DFT results

C (carbon) (Fd3̄m, No. 227), Y on a lattice site, defect charge -1, carrier-phonon scattering not included | r2SCAN + T-matrix and Boltzmann transport (remark: this method missed its lab check on dopants that give free carriers; rough, as it's largely extrapolated to long waves) | lattice part of the thermal conductivity at room temperature with 1 × 10²¹ defects per cm³ 78.8 W/m·K
InAs (indium(III) arsenide), S dopant on an As site, defect charge +1, concentration 1e20 cm⁻³, carrier-phonon scattering not included | r2SCAN + T-matrix and Boltzmann transport (remark: this method missed its lab check on dopants that give free carriers; the defect's scattering is probably a little low; the host's gap nearly or wholly closes in this functional) | phonon thermal conductivity at room temperature with defect-induced force-constant changes but no mass difference 21.2 W/m·K